AgCuCdSiTe₄ (I4̄) by r2SCAN meta-GGA -> ΔE_f -0.2 eV per atom
Hf₃Fe₈Al (0001) surface (R3m) by RPBE -> DFT (RPBE) adsorption energy for H* -0.68 eV, CH₃ adsorption energy (RPBE) 0.17 eV, RPBE adsorption energy of H relative to that of CH₃ -0.85 eV
PrGa₂Al₂ (112) surface (I4/mmm) by r2SCAN meta-GGA -> γ_surf 0.8 J m⁻²
CdTi3N2 (P63/mmc), (0001) surface by r2SCAN meta-GGA -> γ_surf 1.6 J m⁻²